HSE06 on r²SCAN geometries gives a Ga atom (neighbours O at 1.82, 1.86 and 1.87 Å; nearest metal Ga at 2.80 Å; 1.78 Å from the defect) at an O vacancy holding one H (charge 0; as H on metal; the missing O was bonded to 2 Ga and 1 Zn; nearest metals Ga at 1.6 Å, Ga at 1.8 Å, Zn at 2.1 Å, Ga at 3.2 Å and Ga at 3.3 Å) in amorphous Ga-Zn-O with Ga:Zn = 2:1 (remark: not checked against measurements; a learned potential made the glass; this method's Ga and In couplings were 30 to 70% too small in two measured radicals; the isotropic part lacks core polarization; this form is never the stable one in HSE06) a ⁶⁹Ga Fermi-contact hyperfine constant of 805 MHz, a smallest-magnitude principal value of the ⁶⁹Ga hyperfine tensor of 750 MHz, a principal value of A(⁶⁹Ga) with the second-largest magnitude of 751 MHz and a ⁶⁹Ga HFC tensor principal value of greatest magnitude of 913 MHz. LAK on r²SCAN geometries predicts that a Ga atom (neighbours O at 1.87, 1.89 and 1.90 Å; nearest metal Ga at 3.06 Å; 1.75 Å from the defect) with the most spin in its sphere at an O vacancy (charge +1; the missing O was bonded to 1 In and 2 Ga; nearest metals Ga at 1.8 Å, Ga at 2.0 Å, In at 3.1 Å, Ga at 3.2 Å and Zn at 3.3 Å) in amorphous indium gallium zinc oxide with an atomic ratio of In:Ga:Zn = 1:4:1 (remark: not checked against measurements; a learned potential made the glass; the isotropic part lacks core polarization; this form is never the stable one in HSE06) has a ⁶⁹Ga Fermi-contact hyperfine constant of 2833 MHz, a smallest-magnitude principal value of the ⁶⁹Ga hyperfine tensor of 2759 MHz, a principal value of A(⁶⁹Ga) with the second-largest magnitude of 2760 MHz and a ⁶⁹Ga HFC tensor principal value of greatest magnitude of 2981 MHz. HSE06 on r²SCAN geometries gives a Ga atom (neighbours O at 1.83, 1.83, 1.84 and 1.86 Å; nearest metal In at 2.98 Å; 3.48 Å from the defect) at interstitial H (charge 0; as H on metal; nearest metals Zn at 1.6 Å, Ga at 3.5 Å, Ga at 4.1 Å, Ga at 4.2 Å and In at 4.4 Å) in amorphous InGaZnO4 of low density (4.75 g/cm³) (remark: a learned potential made the glass; this method's Ga and In couplings were 30 to 70% too small in two measured radicals; the isotropic part lacks core polarization; this form is never the stable one in HSE06) a ⁶⁹Ga Fermi-contact hyperfine constant of -30.0 MHz, a smallest-magnitude principal value of the ⁶⁹Ga hyperfine tensor of -27.9 MHz, a principal value of A(⁶⁹Ga) with the second-largest magnitude of -30.8 MHz and a ⁶⁹Ga HFC tensor principal value of greatest magnitude of -31.2 MHz. LAK on r²SCAN geometries gives a Ga atom (neighbours O at 1.80, 1.83 and 1.84 Å; nearest metal Ga at 2.59 Å; 1.89 Å from the defect) at an O vacancy holding one H (charge 0; as H on metal; the missing O was bonded to 3 Ga; nearest metals Ga at 1.9 Å, Ga at 1.9 Å, Ga at 2.0 Å, Ga at 3.6 Å and Zn at 3.7 Å) in amorphous Ga-Zn-O with Ga:Zn = 5:1 (remark: not checked against measurements; a learned potential made the glass; the isotropic part lacks core polarization; this form is never the stable one in HSE06) a ⁶⁹Ga Fermi-contact hyperfine constant of 1201 MHz, a smallest-magnitude principal value of the ⁶⁹Ga hyperfine tensor of 1142 MHz, a principal value of A(⁶⁹Ga) with the second-largest magnitude of 1145 MHz and a ⁶⁹Ga HFC tensor principal value of greatest magnitude of 1318 MHz. LAK on r²SCAN geometries gives a Ga atom (neighbours O at 1.83, 1.86, 1.87 and 1.91 Å; nearest metal Zn at 2.84 Å; 3.62 Å from the defect) at an O vacancy (charge +1; the missing O was bonded to 1 Ga and 2 Zn; nearest metals Zn at 1.6 Å, Ga at 1.8 Å, Zn at 2.4 Å, Ga at 3.2 Å and Zn at 3.4 Å) in amorphous Ga-Zn oxide (Ga:Zn = 1:2) (remark: not checked against measurements; a learned potential made the glass; the isotropic part lacks core polarization; this form is never the stable one in HSE06) a ⁶⁹Ga Fermi-contact hyperfine constant of -20.2 MHz, a smallest-magnitude principal value of the ⁶⁹Ga hyperfine tensor of -19.0 MHz, a principal value of A(⁶⁹Ga) with the second-largest magnitude of -20.2 MHz and a ⁶⁹Ga HFC tensor principal value of greatest magnitude of -21.4 MHz. LAK on r²SCAN geometries predicts that a Ga atom (neighbours O at 1.81, 1.86, 1.89 and 1.90 Å; nearest metal Ga at 2.74 Å; 3.11 Å from the defect) at an O vacancy (charge +1; the missing O was bonded to 3 Ga; nearest metals Ga at 1.7 Å, Ga at 1.8 Å, Ga at 2.1 Å, Ga at 3.1 Å and Ga at 3.1 Å) in amorphous Ga2O3 (remark: not checked against measurements; a learned potential made the glass; the isotropic part lacks core polarization; this form is never the stable one in HSE06) has a ⁶⁹Ga Fermi-contact hyperfine constant of 125 MHz, a smallest-magnitude principal value of the ⁶⁹Ga hyperfine tensor of 121 MHz, a principal value of A(⁶⁹Ga) with the second-largest magnitude of 121 MHz and a ⁶⁹Ga HFC tensor principal value of greatest magnitude of 133 MHz. LAK on r²SCAN geometries gives a Ga atom (neighbours O at 1.83, 1.84, 1.85 and 1.86 Å; nearest metal Ga at 3.01 Å; 6.86 Å from the defect) at an O vacancy holding one H (charge 0; as H on metal; the missing O was bonded to 1 In and 2 Ga; nearest metals Ga at 1.8 Å, In at 2.1 Å, Ga at 2.7 Å, Ga at 3.5 Å and Ga at 3.6 Å) in amorphous In-Ga-O with In:Ga = 1:5 (remark: not checked against measurements; a learned potential made the glass; it may ionize in a larger cell; the isotropic part lacks core polarization; this form is never the stable one in HSE06) a ⁶⁹Ga Fermi-contact hyperfine constant of 248 MHz, a smallest-magnitude principal value of the ⁶⁹Ga hyperfine tensor of 243 MHz, a principal value of A(⁶⁹Ga) with the second-largest magnitude of 244 MHz and a ⁶⁹Ga HFC tensor principal value of greatest magnitude of 256 MHz. LAK on r²SCAN geometries predicts that a Ga atom (neighbours O at 1.83, 1.84, 1.84 and 1.89 Å; nearest metal Zn at 2.98 Å; 2.34 Å from the defect) at interstitial H (charge 0; as H on metal; nearest metals Zn at 1.8 Å, Zn at 2.3 Å, Zn at 2.3 Å, Ga at 2.3 Å and Ga at 2.5 Å) in amorphous indium gallium zinc oxide with an atomic ratio of In:Ga:Zn = 4:1:1 (remark: a learned potential made the glass; the structure isn't a minimum in HSE06; the isotropic part lacks core polarization; this form is never the stable one in HSE06) has a ⁶⁹Ga Fermi-contact hyperfine constant of -51.0 MHz, a smallest-magnitude principal value of the ⁶⁹Ga hyperfine tensor of -48.8 MHz, a principal value of A(⁶⁹Ga) with the second-largest magnitude of -51.3 MHz and a ⁶⁹Ga HFC tensor principal value of greatest magnitude of -52.9 MHz. HSE06 on r²SCAN geometries gives a Ga atom (neighbours O at 1.84, 1.85 and 1.89 Å; nearest metal Zn at 2.93 Å; 1.84 Å from the defect) with the most spin in its sphere at an O vacancy (charge +1; the missing O was bonded to 1 Ga and 2 Zn; nearest metals Ga at 1.8 Å, Zn at 2.0 Å, Zn at 2.7 Å, Zn at 2.8 Å and Zn at 2.8 Å) in amorphous Ga-Zn-O with Ga:Zn = 1:5 (remark: not checked against measurements; a learned potential made the glass; this method's Ga and In couplings were 30 to 70% too small in two measured radicals; the isotropic part lacks core polarization; this form is never the stable one in HSE06) a ⁶⁹Ga Fermi-contact hyperfine constant of 1903 MHz, a smallest-magnitude principal value of the ⁶⁹Ga hyperfine tensor of 1832 MHz, a principal value of A(⁶⁹Ga) with the second-largest magnitude of 1834 MHz and a ⁶⁹Ga HFC tensor principal value of greatest magnitude of 2041 MHz. r²SCAN gives a Ga atom (neighbours O at 1.80, 1.83 and 1.87 Å; nearest metal Zn at 3.13 Å; 1.9 Å from the defect) with the most spin in its sphere at an O vacancy (charge +1; the missing O was bonded to 3 In and 1 Ga; nearest metals Ga at 1.9 Å, In at 2.3 Å, In at 2.5 Å, In at 2.8 Å and In at 3.5 Å) in amorphous indium gallium zinc oxide with an atomic ratio of In:Ga:Zn = 10:1:1 (remark: not checked against measurements; a learned potential made the glass; this method's Ga and In couplings were 30 to 70% too small in two measured radicals; the isotropic part lacks core polarization; this form is never the stable one in HSE06) a ⁶⁹Ga Fermi-contact hyperfine constant of 1304 MHz, a smallest-magnitude principal value of the ⁶⁹Ga hyperfine tensor of 1243 MHz, a principal value of A(⁶⁹Ga) with the second-largest magnitude of 1245 MHz and a ⁶⁹Ga HFC tensor principal value of greatest magnitude of 1423 MHz. r²SCAN gives a Ga atom (neighbours O at 1.81, 1.84, 1.85 and 1.86 Å; nearest metal Ga at 3.05 Å; 4.64 Å from the defect) at an O vacancy (charge +1; the missing O was bonded to 2 Ga and 1 Zn; nearest metals Zn at 1.5 Å, Ga at 1.8 Å, Ga at 3.0 Å, Ga at 3.1 Å and Ga at 3.3 Å) in amorphous Ga-Zn-O with Ga:Zn = 1:1 (remark: not checked against measurements; a learned potential made the glass; this method's Ga and In couplings were 30 to 70% too small in two measured radicals; the isotropic part lacks core polarization; this form is never the stable one in HSE06) a ⁶⁹Ga Fermi-contact hyperfine constant of 25.6 MHz, a smallest-magnitude principal value of the ⁶⁹Ga hyperfine tensor of 24.2 MHz, a principal value of A(⁶⁹Ga) with the second-largest magnitude of 24.6 MHz and a ⁶⁹Ga HFC tensor principal value of greatest magnitude of 28.1 MHz. r²SCAN gives a Ga atom (neighbours O at 1.84, 1.86, 1.90, 1.97 and 2.24 Å; nearest metal Zn at 2.95 Å; 4.84 Å from the defect) at an O vacancy (charge +1; the missing O was bonded to 2 Ga and 1 Zn; nearest metals Ga at 1.7 Å, Zn at 2.0 Å, Ga at 2.6 Å, Zn at 3.4 Å and Ga at 3.5 Å) in amorphous indium gallium zinc oxide with an atomic ratio of In:Ga:Zn = 1:2:1 (remark: not checked against measurements; a learned potential made the glass; this method's Ga and In couplings were 30 to 70% too small in two measured radicals; the isotropic part lacks core polarization; this form is never the stable one in HSE06) a ⁶⁹Ga Fermi-contact hyperfine constant of 96.0 MHz, a smallest-magnitude principal value of the ⁶⁹Ga hyperfine tensor of 93.0 MHz, a principal value of A(⁶⁹Ga) with the second-largest magnitude of 93.0 MHz and a ⁶⁹Ga HFC tensor principal value of greatest magnitude of 102 MHz. LAK on r²SCAN geometries predicts that a Ga atom (neighbours O at 1.80, 1.83 and 1.87 Å; nearest metal Zn at 2.75 Å; 1.88 Å from the defect) with the most spin in its sphere at an O vacancy (charge +1; the missing O was bonded to 1 In, 1 Ga and 2 Zn; nearest metals Zn at 1.8 Å, Ga at 1.9 Å, In at 2.2 Å, Zn at 2.4 Å and In at 3.4 Å) in amorphous indium gallium zinc oxide with an atomic ratio of In:Ga:Zn = 1:1:2 (remark: not checked against measurements; a learned potential made the glass; it may ionize in a larger cell; the isotropic part lacks core polarization; this form is never the stable one in HSE06) has a ⁶⁹Ga Fermi-contact hyperfine constant of 967 MHz, a smallest-magnitude principal value of the ⁶⁹Ga hyperfine tensor of 909 MHz, a principal value of A(⁶⁹Ga) with the second-largest magnitude of 912 MHz and a ⁶⁹Ga HFC tensor principal value of greatest magnitude of 1081 MHz. HSE06 on r²SCAN geometries predicts that a Ga atom (neighbours O at 1.81, 1.86, 1.86 and 1.88 Å; nearest metal In at 3.02 Å; 4.84 Å from the defect) at an O vacancy holding two H (charge +1; as H2; the missing O was bonded to 1 In, 2 Ga and 1 Zn; nearest metals Ga at 2.1 Å, Ga at 2.3 Å, In at 2.4 Å, Zn at 2.8 Å and Ga at 3.4 Å) in amorphous indium gallium zinc oxide with an atomic ratio of In:Ga:Zn = 2:3:1 (remark: not checked against measurements; a learned potential made the glass; this method's Ga and In couplings were 30 to 70% too small in two measured radicals; the isotropic part lacks core polarization; this form is never the stable one in HSE06) has a ⁶⁹Ga Fermi-contact hyperfine constant of 83.0 MHz, a smallest-magnitude principal value of the ⁶⁹Ga hyperfine tensor of 79.0 MHz, a principal value of A(⁶⁹Ga) with the second-largest magnitude of 80.0 MHz and a ⁶⁹Ga HFC tensor principal value of greatest magnitude of 91.0 MHz. r²SCAN predicts that a Ga atom (neighbours O at 1.85, 1.86, 1.87 and 1.87 Å; nearest metal Ga at 3.03 Å; 3.97 Å from the defect) at an O vacancy (charge +1; the missing O was bonded to 4 Ga; nearest metals Ga at 1.9 Å, Ga at 2.3 Å, Ga at 2.3 Å, Ga at 2.4 Å and Ga at 3.2 Å) in amorphous In-Ga-O with In:Ga = 1:2 (remark: not checked against measurements; a learned potential made the glass; this method's Ga and In couplings were 30 to 70% too small in two measured radicals; the isotropic part lacks core polarization; this form is never the stable one in HSE06) has a ⁶⁹Ga Fermi-contact hyperfine constant of 41.5 MHz, a smallest-magnitude principal value of the ⁶⁹Ga hyperfine tensor of 38.9 MHz, a principal value of A(⁶⁹Ga) with the second-largest magnitude of 39.6 MHz and a ⁶⁹Ga HFC tensor principal value of greatest magnitude of 45.9 MHz. r²SCAN gives a Ga atom (neighbours O at 1.83, 1.84, 1.86 and 1.88 Å; nearest metal In at 2.99 Å; 5.71 Å from the defect) at interstitial H (charge 0; as a hydroxyl; nearest metals Ga at 2.4 Å, Ga at 2.6 Å, In at 2.7 Å, In at 2.8 Å and Ga at 2.8 Å) in amorphous In-Ga-O with In:Ga = 1:1 (remark: not checked against measurements; a learned potential made the glass; this method's Ga and In couplings were 30 to 70% too small in two measured radicals; the isotropic part lacks core polarization; this form is never the stable one in HSE06) a ⁶⁹Ga Fermi-contact hyperfine constant of 50.1 MHz, a smallest-magnitude principal value of the ⁶⁹Ga hyperfine tensor of 47.6 MHz, a principal value of A(⁶⁹Ga) with the second-largest magnitude of 47.7 MHz and a ⁶⁹Ga HFC tensor principal value of greatest magnitude of 55.0 MHz.